First-principles data

a-HfO2 slab with 6.7 surface OH per nm², reaction O-H* + HfCp2Me2 → O-Hf(C5H5)2Me* + CH4 (HfCp2Me2 = bis(cyclopentadienyl)dimethylhafnium) at a full inhibitor layer of acetylacetone (enol) (bound by Hacac + OH* → C5H7O2* + H2O; 3.3 per nm²), 1.19 nm² supercell, gas pressure 10 Pa
functional: transition-state theory on rev-vdW-DF2//r²SCAN+rVV10
remark: not checked against measurements; a surface atom is drawn up, over an unknown barrier; an unconfirmed saddle; one patch of a glass that a learned potential made; with estimated vibrations
log10 of the rate constant of the reaction from the adsorbed state in s⁻¹ (250 °C): -9.4

bare W(110), reaction AlMe3 → AlMe2* + Me* (AlMe3 = trimethylaluminium) at a full inhibitor layer of butanethiol (bound by BuSH → C4H9* + S* + ½ H2; 2.7 per nm²), less one molecule per cell,, 1.48 nm² cell, gas at 10 Pa
functional: transition-state theory on optB88-vdW//r²SCAN+rVV10
remark: not checked against measurements; from a constrained structure, not a true saddle; with estimated vibrations
log10 of the rate constant of the reaction from the adsorbed state in s⁻¹ (250 °C): 12.7
log10 of the reverse rate constant in s⁻¹ (250 °C): 10.3
log10 of the forward rate per site in s⁻¹, ignoring the reverse reaction (250 °C): 4.4

a-SiO2 slab with 4.1 surface OH per nm², reaction O-H* + RuO4 → O-RuO3(OH)* at a full inhibitor layer of pivalic acid (bound by tBuCOOH + OH* → C5H9O2* + H2O; 2.8 per nm²), less one molecule per cell,, 1.45 nm² supercell, gas pressure 10 Pa
functional: transition-state theory on rev-vdW-DF2//r²SCAN+rVV10
remark: not checked against measurements; one patch of a glass that a learned potential made; the slab has a lower form; with estimated vibrations
log10 of the rate constant of the reaction from the adsorbed state in s⁻¹ (250 °C): -0.7

a-Al2O3 slab with 7.2 surface OH per nm², reaction O-H* + Ru(tmm)(CO)3 → O-Ru(CO)3(tmm·H)* (Ru(tmm)(CO)3 = tricarbonyl(trimethylenemethane)ruthenium) at a full inhibitor layer of bis(dimethylamino)dimethylsilane (bound by SiMe2(NMe2)2 + H* → SiC4H12N* + C2H7N; 1.8 per nm²), 1.11 nm² supercell, gas pressure 10 Pa
functional: transition-state theory on HSE06-D3(BJ)//r²SCAN+rVV10
remark: not checked against measurements; an unconfirmed saddle; one patch of a glass that a learned potential made; the slab has a lower form; with estimated vibrations
log10 of the rate constant of the reaction from the adsorbed state in s⁻¹ (250 °C): -3.4

NH2/NH-terminated amorphous Si3N4 (4.3 NH2/nm², 4.3 NH/nm²), reaction N-H* + SiH3(NiPr2) → N-SiH2(NiPr2)* + H2 (SiH3(NiPr2) = (diisopropylamino)silane), 1.16 nm² supercell, gas pressure 10 Pa
functional: transition-state theory on HSE06-D3(BJ)//r²SCAN+rVV10
remark: r2SCAN+rVV10 missed its lab check on sticking probabilities; a lower path may exist; its edge-sharing tetrahedra may be unusually reactive; one patch of a glass that a learned potential made; the slab has a lower form; with estimated vibrations
log10 of the rate constant of the reaction from the adsorbed state in s⁻¹ (250 °C): -1.1

TiN(111), with a full layer of NH in the places of the next N, reaction N-H* + RuO4 → N* and (RuO4·H)*, 0.93 nm² cell, gas at 10 Pa
functional: transition-state theory on rev-vdW-DF2//r²SCAN+rVV10
remark: this method missed its lab check on sticking probabilities; a structure isn't fully relaxed; includes a rearrangement of the surface
log10 of the rate constant of the reaction from the adsorbed state in s⁻¹ (250 °C): 9.2

bare Ru(0001), reaction Ru(dmbd)(CO)3 → Ru(dmbd)(CO)2* + CO* (Ru(dmbd)(CO)3 = tricarbonyl(2,3-dimethylbutadiene)ruthenium) at a full inhibitor layer of butylphosphonic acid (bound by BuPO3H2 → PC4H10O3* + ½ H2; 5.7 per nm²), less one molecule per cell,, 1.57 nm² cell, gas at 10 Pa
functional: transition-state theory on rev-vdW-DF2//r²SCAN+rVV10
remark: not checked against measurements; from a constrained structure, not a true saddle; the reference layer relaxed to a lower form; the top may be a constrained point on the way into the layer; with estimated vibrations
log10 of the rate constant of the reaction from the adsorbed state in s⁻¹ (250 °C): -18.5